r²SCAN+rVV10, against HSE06's band edges gives P_S in C6N4S2Cl2 [P21/c] a dopant acceptor level above the valence-band top of 1.70 eV and a defect's deepest level, from the nearer band edge of 1.49 eV.